Computed values

Compound; Space group; Case; Theory; Remark; Result
L10 NiPt; P4/mmm; (110) surface, 3.8 Å film; LDA (VWN); -; "DOS near EF (about ±0.2 eV) 1.784 states/eV per atom; electron spin polarization in an energy window around EF -50.28 %; maximum local spin moment 0.799 Bohr magnetons"
Ni2GaSb; Pmn21; (100) surface, 7.3 Å film; DFT (PBEsol); -; DOS near EF (about ±0.2 eV) 0.719 states/eV per atom
Ni₂GeSi; Pmn2₁; -; DFT (PBE); -; DOS near EF (about ±0.2 eV) 0.316 states/eV per atom
L12 Fe3Pd; Pm-3m; (111) surface, 8.6 Å film; DFT (PBE); -; "DOS near EF (about ±0.2 eV) 1.235 states/eV per atom; electron spin polarization in an energy window around EF -74.78 %"
NbWSi₄; -; thin (010)-oriented layer, t_film ≈ 12 Å, surface ∥ parent {001}_tet, As replacing the outermost Si; DFT (PBE); -; DOS near EF (about ±0.2 eV) 0.393 states/eV per atom
TaNb; P21/m; (100) surface, 11.2 Å film; DFT (PBEsol); -; DOS near EF (about ±0.2 eV) 1.276 states/eV per atom
WMoN; R3m; (112̄0) surface, 5.7 Å thick film; DFT (PBEsol); -; DOS near EF (about ±0.2 eV) 0.689 states/eV per atom
SnSeTe; P3m1; ultrathin sheet, number of layers: 4; PBEsol+D3(BJ); -; DOS near EF (about ±0.2 eV) 0.400 states/eV per atom
RhPbBi; Ima2; -; DFT (PBEsol); -; DOS near EF (about ±0.2 eV) 0.579 states/eV per atom
AgSn₂; I4/mmm; (110) surface, 9.1 Å thick film; DFT (PBE); doubtful; DOS near EF (about ±0.2 eV) 0.546 states/eV per atom
lutetium diboride (LuB₂); -; thin (112̄0)-oriented layer, about 10 Å thick, with zirconium in place of the outermost lutetium; DFT (PBEsol); -; DOS near EF (about ±0.2 eV) 0.428 states/eV per atom
CoNiGeSi₃; R3m; -; DFT (PBEsol); -; DOS near EF (about ±0.2 eV) 0.202 states/eV per atom
Fe₂Ni; P3̄m1; -; DFT (PBEsol); -; "DOS near EF (about ±0.2 eV) 1.224 states/eV per atom; average Fermi velocity 2.600 10⁵ m/s; electron spin polarization in an energy window around EF -63.60 %; maximum local spin moment 2.511 Bohr magnetons"
AuAg; -; (11-20) film, about 9 Å thick ({110} on the underlying cubic axes); DFT (PBEsol); -; DOS near EF (about ±0.2 eV) 0.323 states/eV per atom
Ag; Fm-3m; (110) surface, 8.8 Å film; DFT (PBEsol); -; DOS near EF (about ±0.2 eV) 0.295 states/eV per atom
GdFe2Ge2; I4/mmm; -; DFT (PBEsol); -; "DOS near EF (about ±0.2 eV) 0.996 states/eV per atom; electron spin polarization in an energy window around EF 33.10 %; maximum local spin moment 6.815 Bohr magnetons"
GeSi₄C; P3m1; (112̄0) surface, 7.2 Å thick film; DFT-LDA; -; DOS near EF (about ±0.2 eV) 0.236 states/eV per atom
Hf₂CN; P4/mmm; (110) surface, 9.1 Å thick film; AM05; -; DOS near EF (about ±0.2 eV) 0.183 states/eV per atom
Ti₂GaSeS₂; C2; -; DFT (PBE); -; DOS near EF (about ±0.2 eV) 0.651 states/eV per atom
HfZrTiN₃; Imm2; (010) surface, 6.7 Å thick film; r2SCAN meta-GGA; -; DOS near EF (about ±0.2 eV) 0.323 states/eV per atom
SnSTe; P3m1; -; DFT-LDA; -; DOS near EF (about ±0.2 eV) 0.347 states/eV per atom
Cr₂CO; P6̄m2; (112̄0) surface, 8.2 Å thick film; DFT (PBE); doubtful; DOS near EF (about ±0.2 eV) 0.826 states/eV per atom
rock-salt tantalum(IV) carbide; -; (110) surface, 4.7 Å thick film; r2SCAN+D3(BJ); doubtful: the k-mesh, or the interpolation on it, may be too coarse; DOS near EF (about ±0.2 eV) 0.619 states/eV per atom
CdAl₂; Immm; (100) surface, 10.1 Å thick film; DFT (PBEsol); doubtful; DOS near EF (about ±0.2 eV) 0.391 states/eV per atom